When Ba₃Ir₂O₉ [R-3c, No. 167] is calculated with r2SCAN, the net magnetic moment μ is 0.00 μ_B/atom.

We ran r2SCANh on Cs₃In₅Si₄O₁₄ [P-6m2, No. 187] and found that its net magnetic moment μ is 0.00 μ_B/atom.

We ran r2SCAN on SrRu₂S₅ [Pmn2₁, No. 31] and found that its net magnetic moment μ is 0.00 μ_B/atom.

When YCoTiI₇ [P2/c, No. 13] is calculated with r2SCAN+U+rVV10 (remark: the magnetic order is undecided), the net magnetic moment μ is 0.07 μ_B/atom.

When W3Co2Al [P2] is calculated with r2SCAN (remark: the magnetic order is undecided), the net magnetic moment μ is 0.36 μ_B/atom.

We ran LDA on CoPd7Ga4 [Pm] (remark: the magnetic order is undecided) and found that its net magnetic moment μ is 0.00 μ_B/atom.

We ran r2SCAN on Pt₂NiIn [P4/mmm, No. 123] and found that its net magnetic moment μ is 0.20 μ_B/atom.

We ran r2SCAN on CaCo₃Cu₅ [P2/m, No. 10] (remark: the magnetic order is undecided) and found that its net magnetic moment μ is 0.62 μ_B/atom.

When CdV₂O₆ [Pbcn, No. 60] is calculated with r2SCAN, the net magnetic moment μ is 0.00 μ_B/atom.

We ran r2SCAN+U on Ra₂Ni₂O₅ [R32, No. 155] and found that its net magnetic moment μ is 0.00 μ_B/atom.

When NbNiC [Pmma, No. 51] is calculated with r2SCAN (remark: the magnetic order is undecided), the net magnetic moment μ is 0.16 μ_B/atom.

We ran r2SCAN on CrAgAl₂ [Pm, No. 6] and found that its net magnetic moment μ is 0.00 μ_B/atom.

We ran r2SCAN+rVV10 on CoRuWTe₆ [P-1, No. 2] (remark: the magnetic order is undecided) and found that its net magnetic moment μ is 0.11 μ_B/atom.

When CsCl-type SrO is calculated with r2SCAN, the net magnetic moment μ is 0.00 μ_B/atom.

We ran r2SCAN on AuInGa2O6 [Cmmm] and found that its net magnetic moment μ is 0.00 μ_B/atom.

When TiTa3N6 [C2] is calculated with r2SCAN, the net magnetic moment μ is 0.00 μ_B/atom.

When Ru₂VO₆ [P2₁/c, No. 14] is calculated with r2SCAN+U (remark: the magnetic order is undecided), the net magnetic moment μ is 0.11 μ_B/atom.

We ran r2SCAN on FeInAsO [P4/nmm, No. 129] and found that its net magnetic moment μ is 0.00 μ_B/atom.

We ran r2SCAN+rVV10 on Mn₂VS₄ [P2/m, No. 10] (remark: the magnetic order is undecided) and found that its net magnetic moment μ is 0.07 μ_B/atom.

When LiF [P6₃/mmc, No. 194] is calculated with r2SCAN, the net magnetic moment μ is 0.00 μ_B/atom.

We ran r2SCAN+rVV10 on Ge₂SiP₄ [Pbam, No. 55] and found that its net magnetic moment μ is 0.00 μ_B/atom.

When Sr2Cu2IrO5 [C2/m] is calculated with r2SCAN (remark: the magnetic order is undecided), the net magnetic moment μ is 0.00 μ_B/atom.

When BaAl2Ge [Amm2] is calculated with r2SCAN, the net magnetic moment μ is 0.00 μ_B/atom.

We ran r2SCAN+U+rVV10 on BiCoGeO₅ [Pbam, No. 55] and found that its net magnetic moment μ is 0.00 μ_B/atom.